First-principles data

Calculations on the (10-10) surface of Mn2Ge [P6_3/mmc] (film 3.6 angstroms in thickness) with r2SCAN (remark: doubtful) yield a work function of 4.2 eV.
Calculations on Cu_Nb in rock salt NbC (1 of 16 replaced) with BEEF-vdW yield a ΔE_sub of 4.7 eV.